First-principles data

PBEsol gives Br2 I4 In2 Zr1 in C2/m a mean atomic volume of 35.8 Å^3/atom.

r2SCAN gives Ca2Cd3Cu2 in C2/m (+1.6% biaxial strain in the (001) plane) a longest Cd bond length in the first coordination shell of 3.452 Å and a lattice strain perpendicular to the (001) planes of -1.527 %.

PBEsol gives Co1 Ir2 Mo1 Si3 Zr2 in Amm2 a ρ of 10.12 g/cm3, a mean nearest-neighbor separation of 2.469 Å, a lattice parameter along the a axis of 3.876 Å, a unit-cell edge length b of 10.65 Å, a c-axis lattice parameter of 6.408 Å and a mean distance d<sub>avg</sub> of the 15 nearest atoms from the Zr site of 2.965 Å.

rev-vdW-DF2 predicts that Zr2SnS6 in P-3m1 (-2.4% biaxial strain in the (0001) plane) has a mean atomic volume of 21.8 Å^3/atom.